Simulation summary

We ran r²SCAN on monoclinic perovskite bismuth scandium oxide(110) surface (outermost layer half a plane of Sc, subsurface O, from the bulk band edges) and found that its electron affinity (EA) is 2.14 eV. When the (001) surface of YCo3P2 (space group Pmmn) (ending in Y over 2 Co) is calculated with r²SCAN, the outward relaxation of surface Y atoms relative to the slab center is -0.19 Å. We ran r2SCAN+rVV10 on a random substitutional alloy of Pd0.25Pt0.75Te2 (space group P-3m1) and found that its mean nearest-neighbour Pt–Te distance is 2.70 Å and its mean nearest-neighbour Pd–Te distance is 2.72 Å. We ran r2SCAN+rVV10 with HSE06 band edges on vanadium at the Hg position in BeHg4Se5 (space group I-4) (in the growth that favours it most) (remark: further charges may be stable) and found that its E_f(q = +3, E_F = E_VBM) is 0.45 eV, its E_f(q = +2, E_F = E_VBM) is 0.21 eV and its E_f(q = +1, E_F = E_VBM) is 0.17 eV.